Crystal; Space group; System; Theory; Remark; Result
Mg-Hf-Ir compound MgHf5Ir6; #12; platinum substituting for iridium (PtIr) (next to 6 Hf, 4 Ir and 2 Mg), 1 in 12; DFT (LDA); -; average DOS within approximately ±0.4 eV of the Fermi level 0.625 states/eV per atom
Y-Co compound Y3Co; #62; -; MS1; -; average DOS within approximately ±0.4 eV of the Fermi level 1.047 states/eV per atom
L10 PtNi; -; arsenic substituting for nickel (AsNi), 25% As; hybrid DFT (HSE06); doubtful: the run may have ended in a false, metastable or unconverged electronic or spin state; "average DOS within approximately ±0.4 eV of the Fermi level 0.296 states/eV per atom; spin polarisation near the Fermi level -15.41 %; net spin magnetic moment per cell 4.391 μB; max. atomic spin moment ms 1.248 μB"
hafnium titanium nitride (Hf3Ti2N5); #139; -; r2SCAN+rVV10; -; average DOS within approximately ±0.4 eV of the Fermi level 0.389 states/eV per atom
Sn3Ta2S2Se8; #156; neutral selenium-site vacancy (VSe) (site 3 of 8), 45-atom cell; HSE06+D3(BJ); doubtful: the cells may differ in a second way, such as a distortion that only some of them made, so their differences needn't come from the stated change; average DOS within approximately ±0.4 eV of the Fermi level 0.140 states/eV per atom
zirconium phosphide (Zr7P4); #2; selenium substituting for phosphorus (SeP) (site 4 of 4), 1 in 16; SOGGA; -; average DOS within approximately ±0.4 eV of the Fermi level 0.674 states/eV per atom
Co8Ge5Si3; #146; -; DFT (LDA); -; average DOS within approximately ±0.4 eV of the Fermi level 0.551 states/eV per atom
Hf9In2Al; P4/mmm; neutral H interstitial, 24-atom cell; r2SCAN+SOC; -; average DOS within approximately ±0.4 eV of the Fermi level 0.745 states/eV per atom
rock-salt ZrC; Fm-3m; S substituting for C, 1 in 16; TM; -; average DOS within approximately ±0.4 eV of the Fermi level 0.197 states/eV per atom
lanthanum yttrium telluride (LaY3Te4); #65; neutral nitrogen in an interstitial position (N_i), 48-atom cell; DFT-PBEsol; -; average DOS within approximately ±0.4 eV of the Fermi level 0.577 states/eV per atom
Mg-La-In compound Mg2La3In4; #12; -; HSEsol; -; average DOS within approximately ±0.4 eV of the Fermi level 0.491 states/eV per atom
magnesium lanthanum germanide (Mg3La4Ge); #123; -; DFT-PBEsol; -; average DOS within approximately ±0.4 eV of the Fermi level 0.969 states/eV per atom
CuAl5; P-3m1; Au substituting for Cu, 1 in 4; DFT (r2SCAN); -; average DOS within approximately ±0.4 eV of the Fermi level 0.376 states/eV per atom
Ir2Pd3; R-3m; Ni substituting for Pd (next to 3 Ir and 9 Pd), 1 in 21; SG4; -; average DOS within approximately ±0.4 eV of the Fermi level 1.305 states/eV per atom
Y2Pd2Ga3; C2/m; neutral Pd vacancy, 28-atom cell; HSE12s; -; average DOS within approximately ±0.4 eV of the Fermi level 0.482 states/eV per atom
hafnium titanium germanide (HfTiGe); #139; neutral germanium-on-hafnium antisite (GeHf), 30-atom cell; DFT-PBEsol; -; average DOS within approximately ±0.4 eV of the Fermi level 0.790 states/eV per atom